DFT results

With r²SCAN, we obtain for MoNi2Rh [I-4m2] a Mo 4d partial density of states at the Fermi level per eV per Mo atom of 1.01, a Ni 3d partial density of states at the Fermi level per eV per Ni atom of 0.67 and a Rh 4d partial density of states at the Fermi level per eV per Rh atom of 0.51.